GGA-PBEsol predicts that Ba2SnPb3O6 (space group P1) has an average high-frequency dielectric constant of 5.871 and a long-wavelength index of refraction (isotropic average) of 2.423.
r2SCAN meta-GGA gives Ba4RhAsBrCl (space group P2/m) (+2% uniaxial strain along [010], other dimensions held) (remark: doubtful) an average high-frequency dielectric constant of 6.338 and a long-wavelength index of refraction (isotropic average) of 2.518.
DFT-LDA predicts that BaSiTeO6 (space group P-6c2) has an average high-frequency dielectric constant of 3.396, a long-wavelength index of refraction (isotropic average) of 1.843 and a birefringence n∥ − n⊥ relative to the optic axis of -0.100.
EV93 gives Li2YScSe3S (space group Pm) an average high-frequency dielectric constant of 6.630 and a long-wavelength index of refraction (isotropic average) of 2.575.
r2SCAN meta-GGA gives Na2LiH2At (space group I4/mmm) an average high-frequency dielectric constant of 3.754, a long-wavelength index of refraction (isotropic average) of 1.938 and a birefringence n∥ − n⊥ relative to the optic axis of -0.056.
AK13 gives Ca2CdAs2 (space group Cmc21) an average high-frequency dielectric constant of 8.192 and a long-wavelength index of refraction (isotropic average) of 2.862.
GGA-PBEsol predicts that CaMgW2O8 (space group I-4) has an average high-frequency dielectric constant of 4.173, a long-wavelength index of refraction (isotropic average) of 2.043 and a birefringence n∥ − n⊥ relative to the optic axis of 0.031.
GGA-PBEsol predicts that SrSbO2Cl (space group Cmcm) has an average high-frequency dielectric constant of 4.241 and a long-wavelength index of refraction (isotropic average) of 2.059.
r²SCAN+D3(BJ)-ATM predicts that SrSe3 (space group Pc) (remark: doubtful) has an average high-frequency dielectric constant of 7.304 and a long-wavelength index of refraction (isotropic average) of 2.703.
r2SCAN meta-GGA gives SrPb3S4 (space group R-3m) (-1% uniaxial strain along [1-100]) (remark: doubtful) an average high-frequency dielectric constant of 9.139 and a long-wavelength index of refraction (isotropic average) of 3.023.
r2SCAN meta-GGA gives ordered PbS0.25Te0.75 (space group C2/m) (under uniaxial strain of +1.5% in the [010] direction) (remark: doubtful) an average high-frequency dielectric constant of 20.21 and a long-wavelength index of refraction (isotropic average) of 4.495.
r²SCAN+D3(BJ) gives ZnAl2S4 (space group P-42m) an average high-frequency dielectric constant of 4.785, a long-wavelength index of refraction (isotropic average) of 2.188 and a birefringence n∥ − n⊥ relative to the optic axis of 0.008.